At the r²SCAN+rVV10 level, Li12Mg4Pd5Ge5Te3 (R3m) shows a least plasma energy over polarisations of 0.26 eV, a ratio of the second-greatest to the greatest of the three principal plasma energies of 1, a share of sunlight that a flat surface absorbs of 48 %, a transmittance of daylight through a film 10 nm thick of 84 %, a plasmonic quality −ε1/ε2 at 633 nm of 0.00 and a reflectance at 633 nm of 20 %.
According to r²SCAN, Sc7O2N5 (Immm) has a least plasma energy over polarisations of 4.40 eV, a ratio of the second-greatest to the greatest of the three principal plasma energies of 0.96, a share of sunlight that a flat surface absorbs of 45 %, a transmittance of daylight through a film 10 nm thick of 95 %, a plasmonic quality −ε1/ε2 at 633 nm of 0.32 and a reflectance at 633 nm of 28 %.
According to r²SCAN, Cs9Pt3In5 (P-6m2) (wavelength: 633, thickness: 10) has a least plasma energy over polarisations of 0.87 eV, a ratio of the second-greatest to the greatest of the three principal plasma energies of 1, a width of the clear window above the lowest plasmon of 0.00 eV, a reflectance at 633 nm of 35 %, a plasmonic quality −ε1/ε2 at 633 nm of 0.14 and a lightness L* of 63.
According to r²SCAN+rVV10, LaMnTe4 (P4/nmm) has a least plasma energy over polarisations of 0.03 eV, a ratio of the second-greatest to the greatest of the three principal plasma energies of 1, a share of sunlight that a flat surface absorbs of 51 %, a transmittance of daylight through a film 10 nm thick of 72 %, a plasmonic quality −ε1/ε2 at 633 nm of 0.00 and a reflectance at 633 nm of 40 %.
According to r²SCAN, Sn2SbO6 (P42/mnm) has a least plasma energy over polarisations of 2.45 eV, a ratio of the second-greatest to the greatest of the three principal plasma energies of 1, a share of sunlight that a flat surface absorbs of 74 %, a transmittance of daylight through a film 200 nm thick of 4 %, a plasmonic quality −ε1/ε2 at 555 nm of 0.00 and a reflectance at 555 nm of 12 %.
According to r²SCAN, ordered Na0.5Li1.5CuSn (I-42d) has a least plasma energy over polarisations of 5.84 eV, a ratio of the second-greatest to the greatest of the three principal plasma energies of 0.95, a share of sunlight that a flat surface absorbs of 34 %, a transmittance of daylight through a film 10 nm thick of 87 %, a plasmonic quality −ε1/ε2 at 633 nm of 2.12 and a reflectance at 633 nm of 68 %.
According to r²SCAN, Na3PdC2 (R-3m) has a least plasma energy over polarisations of 2.18 eV, a ratio of the second-greatest to the greatest of the three principal plasma energies of 0.48, a share of sunlight that a flat surface absorbs of 61 %, a transmittance of daylight through a film 10 nm thick of 70 %, a plasmonic quality −ε1/ε2 at 633 nm of 0.00 and a reflectance at 633 nm of 12 %.
At the r²SCAN level, Ca2LaNdO4 (Imma) shows a least plasma energy over polarisations of 3.60 eV, a ratio of the second-greatest to the greatest of the three principal plasma energies of 0.94, a share of sunlight that a flat surface absorbs of 48 %, a transmittance of daylight through a film 10 nm thick of 77 %, a plasmonic quality −ε1/ε2 at 633 nm of 0.80 and a reflectance at 633 nm of 46 %.
According to r²SCAN, Ta3WS8 (Imm2) has a least plasma energy over polarisations of 0.49 eV, a ratio of the second-greatest to the greatest of the three principal plasma energies of 0.87, a share of sunlight that a flat surface absorbs of 69 %, a plasmonic quality −ε1/ε2 at 1064 nm of 0.00, a reflectance at 1064 nm of 11 % and a contrast of the reflectance between polarisations at 1064 nm of 8 points.
According to r²SCAN, BaC3F (P-3m1) has a least plasma energy over polarisations of 1.16 eV, a ratio of the second-greatest to the greatest of the three principal plasma energies of 1, a share of sunlight that a flat surface absorbs of 45 %, a transmittance of daylight through a film 200 nm thick of 1 %, a plasmonic quality −ε1/ε2 at 555 nm of 1.71 and a reflectance at 555 nm of 53 %.
According to r²SCAN+rVV10, K4Ba3Bi7O21 (R-3m) has a least plasma energy over polarisations of 3.55 eV, a ratio of the second-greatest to the greatest of the three principal plasma energies of 1, a share of sunlight that a flat surface absorbs of 58 %, a transmittance of daylight through a film 200 nm thick of 10 %, a plasmonic quality −ε1/ε2 at 555 nm of 0.00 and a reflectance at 555 nm of 10 %.
At the r²SCAN level, Cs8Po (I4/m) (wavelength: 555, thickness: 200) shows a least plasma energy over polarisations of 1.01 eV, a ratio of the second-greatest to the greatest of the three principal plasma energies of 0.41, a width of the clear window above the lowest plasmon of 1.27 eV, a reflectance at 555 nm of 6 %, a plasmonic quality −ε1/ε2 at 555 nm of 0.00 and a lightness L* of 34.
According to r²SCAN, Y2ON (I41/amd) has a least plasma energy over polarisations of 5.49 eV, a ratio of the second-greatest to the greatest of the three principal plasma energies of 1, a share of sunlight that a flat surface absorbs of 23 %, a transmittance of daylight through a film 10 nm thick of 89 %, a plasmonic quality −ε1/ε2 at 633 nm of 5.62 and a reflectance at 633 nm of 88 %.
According to r²SCAN, Sc5HfTi2N8 (P2/m) has a least plasma energy over polarisations of 3.42 eV, a ratio of the second-greatest to the greatest of the three principal plasma energies of 0.99, a share of sunlight that a flat surface absorbs of 49 %, a transmittance of daylight through a film 200 nm thick of 5 %, a plasmonic quality −ε1/ε2 at 555 nm of 0.00 and a reflectance at 555 nm of 13 %.
According to r²SCAN+rVV10, Tm5S7 (C2/m) has a least plasma energy over polarisations of 1.01 eV, a ratio of the second-greatest to the greatest of the three principal plasma energies of 0.48, a share of sunlight that a flat surface absorbs of 76 %, a transmittance of daylight through a film 10 nm thick of 86 %, a plasmonic quality −ε1/ε2 at 1064 nm of 0.00 and a reflectance at 1064 nm of 30 %.
At the r²SCAN level, CaTi2O4 (Cmcm) shows a least plasma energy over polarisations of 0.99 eV, a ratio of the second-greatest to the greatest of the three principal plasma energies of 0.71, a share of sunlight that a flat surface absorbs of 62 %, a transmittance of daylight through a film 10 nm thick of 55 %, a plasmonic quality −ε1/ε2 at 633 nm of 0.00 and a reflectance at 633 nm of 38 %.
At the r²SCAN level, Cs6O (Fd-3m) (wavelength: 633, thickness: 10) shows a least plasma energy over polarisations of 1.47 eV, a ratio of the second-greatest to the greatest of the three principal plasma energies of 1, a width of the clear window above the lowest plasmon of 10.67 eV, a reflectance at 633 nm of 20 %, a plasmonic quality −ε1/ε2 at 633 nm of 0.00 and a lightness L* of 34.
According to r²SCAN, Sr2LaO3 (Immm) has a least plasma energy over polarisations of 4.16 eV, a ratio of the second-greatest to the greatest of the three principal plasma energies of 0.98, a share of sunlight that a flat surface absorbs of 44 %, a transmittance of daylight through a film 200 nm thick of 11 %, a plasmonic quality −ε1/ε2 at 555 nm of 0.00 and a reflectance at 555 nm of 8 %.
At the r²SCAN level, Li3BC2 (C2/m) shows a least plasma energy over polarisations of 2.34 eV, a ratio of the second-greatest to the greatest of the three principal plasma energies of 0.99, a share of sunlight that a flat surface absorbs of 37 %, a transmittance of daylight through a film 10 nm thick of 77 %, a plasmonic quality −ε1/ε2 at 633 nm of 2.80 and a reflectance at 633 nm of 63 %.
According to r²SCAN+rVV10, Sr2Ag2Hg2Nb3O10 (Cmmm) has a least plasma energy over polarisations of 0.05 eV, a ratio of the second-greatest to the greatest of the three principal plasma energies of 0.92, a share of sunlight that a flat surface absorbs of 65 %, a transmittance of daylight through a film 10 nm thick of 73 %, a plasmonic quality −ε1/ε2 at 633 nm of 0.00 and a reflectance at 633 nm of 26 %.
At the PBEsol level, La8Mg2P3S6 (R-3m) (wavelength: 555, thickness: 200) shows a least plasma energy over polarisations of 1.40 eV, a ratio of the second-greatest to the greatest of the three principal plasma energies of 1, a width of the clear window above the lowest plasmon of 0.00 eV, a reflectance at 555 nm of 18 %, a plasmonic quality −ε1/ε2 at 555 nm of 0.00 and a lightness L* of 50.
According to r²SCAN, CaInO2 (R-3m) has a least plasma energy over polarisations of 0.71 eV, a ratio of the second-greatest to the greatest of the three principal plasma energies of 1, a share of sunlight that a flat surface absorbs of 71 %, a transmittance of daylight through a film 10 nm thick of 91 %, a plasmonic quality −ε1/ε2 at 633 nm of 0.00 and a reflectance at 633 nm of 10 %.
According to r²SCAN, Li12Ca2La2Te3 (R-3m) has a least plasma energy over polarisations of 0.96 eV, a ratio of the second-greatest to the greatest of the three principal plasma energies of 1, a share of sunlight that a flat surface absorbs of 27 %, a transmittance of daylight through a film 10 nm thick of 76 %, a plasmonic quality −ε1/ε2 at 800 nm of 4.50 and a reflectance at 800 nm of 89 %.
According to r²SCAN, 3R-tantalum(IV) sulfide (wavelength: 633, thickness: 10) has a least plasma energy over polarisations of 0.56 eV, a ratio of the second-greatest to the greatest of the three principal plasma energies of 1, a width of the clear window above the lowest plasmon of 0.80 eV, a reflectance at 633 nm of 22 %, a plasmonic quality −ε1/ε2 at 633 nm of 0.00 and a lightness L* of 55.